{"formula": "Ba2MgBiSb", "sg": "Cmc21", "xc": "r²SCAN+rVV10", "per-atom electron population of the occupied Sb(5s) states": 1.8, "occupied Sb 5s band centre relative to the VBM [eV]": -8.13, "per-atom electron population of the occupied Sb(5p) states": 4.9, "occupied Sb 5p band centre relative to the VBM [eV]": -1.25}
{"formula": "La2Pd3PtGa4", "sg": "P-4m2", "xc": "r²SCAN", "CIELAB lightness L*": 81, "CIELAB a*": -1, "b* (CIELAB color)": 13, "chroma in the CIE L*a*b* colour space": 13}